{"formula": "the gas-phase ion-pair formation e⁻ + SnCl(NMe2)2 → SnCl(NMe2)⁻ + NMe2⁺ (rearranged) + e⁻", "xc": "PBE0-D3(BJ)//ωB97X-D3(BJ)", "remark": "not checked against measurements", "thermodynamic threshold (T = 0 K) [eV]": 5.71}
{"formula": "wurtzite AlN", "case": "complex formed by a substitutional Zn impurity at the Al site and a substitutional Be impurity at the Al site, lowest-energy configuration for each charge state", "xc": "DD-r2SCAN", "remark": "the spin is unsure; not checked against measurements", "lowest principal elastic dipole moment at charge 0 (positive sign: defect expands the lattice) [eV]": 2.6, "middle principal value of the elastic dipole tensor P_ij at q = 0 (positive = expands the crystal) [eV]": 3.6, "maximum eigenvalue of the elastic dipole tensor P_ij for q = 0 (positive = expansive) [eV]": 4.0}